DFT results

[r2SCAN] LaFeAs2 (lanthanum iron arsenide) (P21/m) (remark: the magnetic order is undecided): maximum magnetic moment on an individual atom = 3.02 μB, magnetic polarization J = 0.42 T, magnitude of the spin polarisation P at the Fermi energy = 51 %, energy gain of the FM state over the most stable alternative spin configuration = 1 meV per magnetic atom
[r²SCANh] NaCuCo2O4 (sodium copper cobalt oxide) (P-3m1): calculated VBM–CBM gap = 2.24 eV
[r²SCAN+rVV10] K7TbTe2 (potassium terbium telluride) (R-3m) (remark: 4f levels left out): calculated VBM–CBM gap = 0.00 eV
[r2SCAN] Rb5Tl2In2I9 (rubidium thallium indium iodide) (P-6m2): volumetric mass density = 4.29 g/cm3, decomposition energy ΔE_d (compound minus competing phases) = 22 meV atom⁻¹, E_coh = 2.56 eV atom⁻¹
[r2SCAN] Y2CuAs2 (yttrium copper arsenide) (P63/mmc): volumetric mass density = 6.19 g/cm3, decomposition energy ΔE_d (compound minus competing phases) = 106 meV atom⁻¹, E_coh = 4.92 eV atom⁻¹, density of states at the Fermi level = 0.32 per eV per atom
[GW (G0W0@r²SCAN)] RbLuMg3Se5 (P3m1): calculated VBM–CBM gap = 4.00 eV
[PBEsol] C2 K1 N2 Rh1 (Amm2): heat of formation = -0.14 eV atom⁻¹
[r2SCAN] LuCdB (lutetium cadmium boride) (P-3m1): net magnetic moment μ = 0.00 μB/atom
[PBE] Hf2TiO6 (hafnium titanium oxide) (P21/c): atomic volume = 11.9 Å^3/atom
[r²SCAN+U] NiCoF6 (nickel cobalt fluoride) (P21/c): net magnetic moment μ = 0.38 μB/atom
[HSE06] Cd1 La1 O1 P1 (R-3m): net magnetic moment μ = 0.00 μB/atom
[r²SCAN+U+rVV10] As1 Cl1 Mn2 (P4mm): atomic volume = 21.5 Å^3/atom